First-principles data

| compound | space group | system | method | result |
|---|---|---|---|---|
| Co$_2$Cu$_2$Ni$_3$ | R3m | -2% isotropic strain within the (0001) plane | DFT (PBE) | N(E) within ~0.2 eV of E$_F$ 0.974 states/eV per atom; spin polarisation of the electronic states near the Fermi level -63.72 %; highest spin magnetic moment among all atomic sites 1.754 μB; E(ε) − E(0) 11.87 meV atom⁻¹; average in-plane stress (tensile positive) -9.001 GPa |
| Ti3Nb2C2N3 | Imm2 | -2.25% biaxial strain in the (001) plane | LAK | N(E) within ~0.2 eV of E$_F$ 0.388 states/eV per atom |